formula; space group; expt.; functional; result
Nd2Tb4O9; C2/m; -; DFT-r2SCAN; density ρ 8.09 g/cm3
Ge2TeS6; C2; -; r2SCAN+rVV10; formation energy per atom -0.24 eV/atom
Ge3Se7; C2; Ge3Se7 (amorphous): optical gap = 1.76 eV; r2SCAN+rVV10; calculated band-gap energy 1.51 eV
monoclinic Ni3Ga2Sb4; P21/m; -; r2SCAN+rVV10; "density ρ 7.96 g/cm3; E_hull (compound itself excluded from the hull) 40 meV/atom; cohesive energy (E_coh) 3.79 eV/atom; Fermi-level density of states 0.35 per eV per atom"
orthorhombic Ca3RhBi3; Pmn21; -; DFT-r2SCAN; net magnetization 0.00 Bohr magnetons per atom
monoclinic MnAlO3(OH); Pm; -; DFT-r2SCAN; cell volume per atom 8.0 A^3/atom
tetragonal Cr7Ge; P4/nmm; -; DFT-r2SCAN; net magnetization 0.25 Bohr magnetons per atom
hexagonal WMo3N6; P63/mcm; -; PET-MAD, harmonic, on a structure that the potential relaxed and DFT didn't; "lowest Γ-point optical phonon frequency from a machine-learned potential (negative if imaginary) 99 cm⁻¹; highest zone-centre mode wavenumber from an ML force field neglecting LO/TO splitting 760 cm⁻¹; lowest phonon frequency at cell-doubling wavevectors from a machine-learning potential (negative if imaginary) 67 cm⁻¹; largest imaginary phonon frequency from a machine-learning potential (given as negative, 0 if none) 0 cm⁻¹; maximum phonon frequency (machine-learning potential) 760 cm⁻¹; MLIP-predicted mean phonon wavenumber 412 cm⁻¹"